| Crystal | Case | Theory | Result |
|---|---|---|---|
| gaseous MnBr⁺ | sextet, cation of: manganese monobromide | ωB97X-D3(BJ) | r(Mn-Br) 2.235 Å |
| gaseous MnBr(CO)4⁻ | doublet, anion of: bromotetracarbonylmanganese | ωB97X-D3(BJ) | r(Mn-Br) 2.481 Å; shortest centre–ligand Mn–C bond distance 1.791 Å; longest center-to-ligand Mn–C distance 1.843 Å; θ$_{min}$(Br–Mn–C) 87 degrees; largest Br–Mn–C bond angle 132 degrees; smallest ∠(C–Mn–C) 91 degrees |
| gaseous MnBr | name: manganese monobromide | ωB97X-D3(BJ) | r(Mn-Br) 2.385 Å |
| gaseous MnBr(CO)3⁺ | sextet, cation of: bromotricarbonylmanganese | ωB97X-D3(BJ) | r(Mn-Br) 2.297 Å; Mn(center)–C(ligand) distance 2.299 Å; θ$_{min}$(Br–Mn–C) 110 degrees; largest Br–Mn–C bond angle 111 degrees; smallest ∠(C–Mn–C) 108 degrees; ∠(C–Mn–C)_max 109 degrees |